1. Li2Ag (P6/mmm): r2SCAN+rVV10, from the Fermi surface ⟨ħω_p⟩ 6.67 eV
2. NaCl-type YAs: r2SCAN, from the Fermi surface ⟨ħω_p⟩ 1.72 eV
3. TiTaOs$_{2}$ (Fm$\bar{3}$m, No. 225): r2SCAN, from the Fermi surface ⟨ħω_p⟩ 4.59 eV